DFT results

r²SCAN with semicore states gives an O atom (bonded to 2 In and 2 Zn at 1.85 to 2.41 Å) in amorphous InGaZnO4 (cooled at 3 K/ps) (defect-free, quenched sample 5) (remark: such values missed their lab check; a learned potential made the glass) a quadrupole coupling C_Q of ¹⁷O of 2.53 MHz.